Computed values

A (0 0 1) slab of TiSi2-type TiGe2 (film thickness 6.5 Å) was studied in r2SCAN, where its nearest-neighbor distance averaged over all atoms equals 2.648 Å, its z_max − z_min of the slab's atomic positions equals 4.587 Å and its separation of the closest pair of atoms equals 2.578 Å.